Compound & Symmetry & System & Theory & Remark & Result \\
\hline
beta-gallium oxide & - & nitrogen–sulfur complex (N_{O}–S_{O}), charge 0, spin 1/2, on the O site with 3 Ga at a mean 1.91 Å and the O site with 3 Ga at a mean 1.87 Å, about C1 symmetry, nucleus: Ga with 4 O at 1.83 to 1.86 Å, 3.29 Å from the atom with the most spin & PBEsol on HSE06 geometries & this charge is never the stable one; the sign means little, as η is near 1 & quadrupole coupling eQVzz/h of ⁶⁹Ga -14.4 MHz \\
HfZrO4 & Pc & Ga on Hf's site next to La on Zr's site, polar orthorhombic phase, Hf and Zr in alternate (001) planes, charge -1, spin 1/2, about C1 symmetry, nucleus: Ga with 5 O at 1.89 to 2.10 Å, part of the defect, 2.69 Å from the atom with the most spin & r2SCAN on HSE06 geometries & this charge is never the stable one & quadrupole coupling eQVzz/h of ⁶⁹Ga 15.1 MHz; net spin on the atom (in its Voronoi cell) -0.004 electrons \\
hexagonal gallium nitride & - & lithium–scandium complex (Li_{Ga}–Sc_{Ga}), charge -1, spin 1/2, about C1 symmetry, nucleus: Ga with 4 N at 1.93 to 1.95 Å, 1.94 Å from the atom with the most spin, the higher in isotropic coupling's size of 2 such & PBEsol on HSE06 geometries & - & quadrupole coupling eQVzz/h of ⁶⁹Ga 11.3 MHz; net spin on the atom (in its Voronoi cell) -0.002 electrons \\
InGaZnO4 & P2/m & vanadium (V, which isn't a vacancy) on Ga's site, Ga and Zn ordered in rows, charge 0, spin 1, about Cs symmetry, nucleus: Ga with 5 O at 1.87 to 2.15 Å, 3.09 Å from the atom with the most spin & HSE06 & - & quadrupole coupling eQVzz/h of ⁶⁹Ga 8.17 MHz; field-gradient asymmetry η 0.23; net spin on the atom (in its Voronoi cell) 0.006 electrons; net s spin on the atom (in its PAW sphere) 0.005 electrons; net p spin on the atom (in its PAW sphere) 0.002 electrons \\
B1 magnesium oxide & - & gallium–scandium complex (Ga_{Mg}–Sc_{Mg}), charge -1, spin 1/2, about C2v symmetry, nucleus: Ga with 6 O at 2.19 to 2.44 Å, part of the defect, 2.71 Å from the atom with the most spin & HSE06 & - & quadrupole coupling eQVzz/h of ⁶⁹Ga -12.3 MHz; field-gradient asymmetry η 0.78; net spin on the atom (in its Voronoi cell) 0.035 electrons; net s spin on the atom (in its PAW sphere) -0.027 electrons; net p spin on the atom (in its PAW sphere) 0.024 electrons; net d spin on the atom (in its PAW sphere) 0.006 electrons \\